{"formula": "CsScS2", "sg": "P63/mmc", "xc": "GGA-PBEsol", "Voigt–Reuss–Hill shear modulus [GPa]": 30.76, "E_Hill [GPa]": 76.79, "C11 [GPa]": 87.90, "C12 [GPa]": 30.27, "C13 [GPa]": 28.15}
{"formula": "BaHgSnS4", "sg": "No. 40", "case": "K-for-Ba substitution, 1-in-4 replacement", "xc": "r²SCAN", "substitution energy E_sub [eV]": 3.87}
{"formula": "TeSe2O6", "sg": "No. 14", "xc": "r²SCAN", "volume [Å³ per atom]": 16.4}
{"formula": "Cu5Sn", "sg": "No. 216", "case": "neutral Cu vacancy (16-fold site), 24-site supercell, μ_Cu at the Cu-rich limit", "xc": "LDA", "remark": "doubtful: it includes the strain energy of another functional's geometry", "E_form [eV]": 0.48}